First-principles data

With HSE12s+SOC, we obtain for C$_{4}$H$_{4}$GaI$_{3}$N$_{2}$ (P-1) ((001) biaxial strain, ε$_{∥}$ = +1.6%, ε$_{⊥}$ = 0) a theoretical smallest direct gap of 3.220 eV.